In experiments on unstrained HgS (zinc blende, F-43m), the electron mass is 0.05 m_e.
Q: What does DFT (r2SCAN) give for cinnabar (HgS) (P3221, trigonal) (-3% (0001) biaxial strain, out-of-plane dimension fixed)?
A: The mean electron mass is 0.51 m_e.